Simulation summary

Pollmann-Büttner model on r²SCAN+rVV10, with the ions' screening run on B3Be2C2N7 [P1] finished: Eb (direct exciton, electronic + ionic screening) = 0.2778 eV, direct exciton radius aX (lattice polarisation included) = 4.3 Å